Q: What does r2SCAN's bands and phonons, by Fröhlich's formula give for CdZn3S4 in I-42m?
A: The larger of the electron and hole Fröhlich coupling constants, using r2SCAN phonons is 1.2.